At the r2SCAN+rVV10 level, MgAgAs-type LuPtSb(100) surface shows a surface energy of 1.54 J m-2. According to r2SCAN+rVV10, tetragonal Ba1 Nd2 O5 Zn1(111) surface in I4/mcm has a surface energy of 1.37 J m-2. According to r²SCAN, orthorhombic Ru2 Ta1(013) surface in Pnma has a surface energy of 2.72 J m-2. According to r²SCAN, the (112) surface of AgZnInTe3 in Cm has a surface energy of 0.30 J m-2. According to r²SCAN, rhombohedral Ni5 O8(01$\bar{1}$5) surface in R$\bar{3}$m (remark: may be polar) has a surface energy of 1.17 J m-2. At the r²SCAN level, orthorhombic Ag3 B5 O9(011) surface in P2$_1$2$_1$2$_1$ shows a surface energy of 0.68 J m-2. At the r²SCAN level, the (11-1) surface of La12Y11ScO24(O2)12 in Cm shows a surface energy of 0.94 J m-2. At the r²SCAN level, cubic B6 Ni21 Ti2(111) surface in Fm$\bar{3}$m (different cut, spin-unpolarized) shows a surface energy of 2.50 J m-2.